First-principles data

| Formula | System | Theory | Remark | Result |
|---|---|---|---|---|
| amorphous oxide with a metal composition of In:Ga:Zn = 2:3:1 | O atom (bonded to 3 In and 1 Ga; 2.35 Å from the defect) at interstitial H (charge -1; as a hydroxyl; nearest metals In at 2.6 Å, In at 2.7 Å, In at 2.7 Å, In at 2.8 Å and In at 2.9 Å) | r²SCAN | such values missed their lab check; a learned potential made the glass; it may ionize in a larger cell; metals trap two of the electrons, and in HSE06 such forms are almost never as stable as charge +1; includes a lasting rearrangement of the glass | quadrupole coupling C_Q of ¹⁷O 2.89 MHz; field-gradient asymmetry η 0.30 |
| underdense amorphous InGaZnO<sub>4</sub> of density 5.53 g/cm³ | O atom (bonded to 1 In, 1 Ga and 1 Zn; 3.37 Å from the defect) at two interstitial H from a split H2 (charge 0; as one H on metal and a hydroxyl; the metals nearest to either H are Zn at 1.7 Å, Zn at 1.7 Å, Zn at 2.3 Å, Ga at 2.4 Å and Ga at 2.6 Å) | HSE06 on r2SCAN geometries | such values missed their lab check; a learned potential made the glass | quadrupole coupling C_Q of ¹⁷O 5.03 MHz |